rhombohedral Ba2Pt6GeAs in R-3m, Pb_As defect, 1 out of 4 by r2SCAN -> substitutional energy 2.19 eV
tetragonal ordered Ag2Te0.5Se2.5 in I4/m, Bi_Se defect (next to 5 Ag and 1 Te), 1 out of 15 by HSE06 (remark: doubtful: it includes the strain energy of another functional's geometry) -> substitutional energy 0.01 eV
monoclinic Mo3Al8 intermetallic in C2/m, W_Mo defect (11-fold site), 1 out of 9 by mBEEF (remark: doubtful: it includes the strain energy of another functional's geometry) -> substitutional energy 0.65 eV
tetragonal MgZr12Al3 intermetallic in P4/mmm, Sn_Al defect (site 1 of 2), 1 out of 6 by optB88-vdW (remark: doubtful: it includes the strain energy of another functional's geometry) -> substitutional energy 0.13 eV
Ti5CrN6 in C2/m, W substituting for Ti (site 3 of 3), 1 in 15 by PET-OMat-S (machine-learned potential) (remark: not the ground state) -> substitutional energy 3.56 eV
cubic boron phosphide, Te_B defect, 1 out of 27 by r2SCAN-L (remark: doubtful: it includes the strain energy of another functional's geometry) -> substitutional energy 8.12 eV
PbCdSn2Te4 in P2/m, Ga substituting for Pb, 1 in 4 by PBEsol -> substitutional energy 0.46 eV
monoclinic ordered In0.5Ga0.5Se0.125Te0.875 in Pm, Si_Ga defect (site 2 of 4), 1 out of 8 by LDA (remark: doubtful: it includes the strain energy of another functional's geometry) -> substitutional energy 1.50 eV
triclinic ordered Mg0.5Cd0.5Te in P1, Hg_Cd defect (site 1 of 2), 1 out of 8 by r2SCAN -> substitutional energy 0.79 eV
tetragonal scandium indium aluminum carbide Sc2InAlC in P4/mmm, Ga_In defect, 1 out of 6 by r2SCAN+SOC (remark: doubtful: it includes the strain energy of another functional's geometry) -> substitutional energy -0.16 eV
tetragonal Ga4SnSb2Te in I-42m, Se_Te defect, 1 out of 4 by r2SCAN+D3(BJ)-ATM -> substitutional energy -0.26 eV
rhombohedral scandium tin oxide ScSnO2 in R-3m, As_Sn defect, 1 out of 7 by r2SCAN+rVV10 -> substitutional energy 0.86 eV